Simulation summary

[r2SCAN] Sr2Pd3AsP2 (Immm): product of resistivity and electron mean free path along the least favourable axis = 60.4 ×10⁻¹⁶ Ω m²
[r2SCAN] Sc4CoPt3 (I4/mmm): product of resistivity and electron mean free path along the least favourable axis = 13.0 ×10⁻¹⁶ Ω m², transport spin polarisation = 27 %
[r2SCAN] BaAu2Ge2 (P4/nmm): product of resistivity and electron mean free path along the least favourable axis = 36.8 ×10⁻¹⁶ Ω m²
[r2SCAN+rVV10] Rb3Tl3As2 (Cmcm): product of resistivity and electron mean free path along the least favourable axis = 185 ×10⁻¹⁶ Ω m²
[r2SCAN] BaNi5InP2 (P4/mmm): product of resistivity and electron mean free path along the least favourable axis = 38.5 ×10⁻¹⁶ Ω m²
[r2SCAN] TbIrSi (Pnma): product of resistivity and electron mean free path along the least favourable axis = 31.6 ×10⁻¹⁶ Ω m²
[r2SCAN] PtAu2Zn3 (C2/c): product of resistivity and electron mean free path along the least favourable axis = 12.3 ×10⁻¹⁶ Ω m²
[r2SCAN] La2Cu2SnSi (P-6m2): product of resistivity and electron mean free path along the least favourable axis = 209 ×10⁻¹⁶ Ω m²
[r2SCAN] LaFeSi2 (Pnma): product of resistivity and electron mean free path along the least favourable axis = 54.8 ×10⁻¹⁶ Ω m²
[r2SCAN] Mo2Ni5Pt2 (C2/m): product of resistivity and electron mean free path along the least favourable axis = 20.9 ×10⁻¹⁶ Ω m²
[r2SCAN] YHfRh (Imma): product of resistivity and electron mean free path along the least favourable axis = 17.2 ×10⁻¹⁶ Ω m²
[r2SCAN] Ca2Au3Ge (Pmm2): product of resistivity and electron mean free path along the least favourable axis = 18.1 ×10⁻¹⁶ Ω m²